First-principles data

monoclinic WO3 (tungsten oxide) in P21/c, no. 14, point defect Re_W; r²SCAN (remark: this charge state isn't settled); nearest-neighbour Re–O distance, charge state 0: 1.72 angstrom; off-center displacement of Re (charge state 0): 0.07 angstrom